First-principles data

According to r2SCAN, Mg₂ZnO₃ (P3m1, trigonal) (at 3 GPa) has an isotropic average of the lattice thermal conductivity tensor at 300 K of 34.25 W/m·K, a κ_ph(300 K) perpendicular to the c axis of 42.94 W/m·K, a lattice thermal conductivity κ_L along c at 300 K of 16.88 W/m·K and an isotopically pure lattice thermal conductivity κ_pure at 300 K, averaged over x, y and z of 37.09 W/m·K.
At the r2SCAN level, Hg2InAlCl4 (Cm) (remark: without LO-TO splitting) shows a highest phonon wavenumber at q = 0 (without LO–TO splitting) of 497 cm^-1.